formula & space group & method & CBM effective mass [m_0] \\
\hline
Pb2AsTaO6 & Amm2 & PBE & 0.42 \\